First-principles data

Calculations on the oxidative addition Rh(CH2CHCH2)(CO)(g) + NH3(g) → RhH(CH2CHCH2)(NH2)(CO)(g) with PW6B95-D3(BJ)//ωB97X-D3(BJ) (remark: the same calculation in ωB97M-V missed its lab check on transition metals' reaction enthalpies) yield an enthalpy of reaction at 298 K of 20.8 kJ/mol.